First-principles data

an O vacancy with 2 N in place of 2 O beside it near the interface of HfO2 on Si(001), 0.3 Å into the amorphous HfO2 from interface 1, the upper (001) face of Si against HfO2 by HSE06 (remark: one site in one model; the defect moves or rebonds away from this site; a nearby site is lower; includes a wider rearrangement of the stack; not checked against measurements) → reaction energy for passivation exchanging atoms with gas-phase N2 and O2, Fermi level at mid-gap of Si, exothermic negative 4.55 eV
O vacancy with 2 N in place of 2 O beside it near the interface of amorphous Al2O3 on amorphous InGa3Zn2O8, depth in a-InGa3Zn2O8 = 0.3 Å, relative to interface 1 by HSE06 (remark: one site in one model; includes a wider rearrangement of the stack; a lower structure may be missing; involves a charge at which two N have bonded as N2 or its anion; the defect moves or rebonds away from this site; an unsure charge correction; not checked against measurements) → passivation reaction energy (exothermic negative), chemical potentials from N2 and O2 molecules, Fermi level at midgap of amorphous InGa3Zn2O8 6.48 eV